Calculated properties

crystal	space group	system	functional	calculated band gap [eV]
zinc silicon nitride (ZnSiN2)	R3m	-0.8% (0001) biaxial strain	GGA-PBEsol	0.75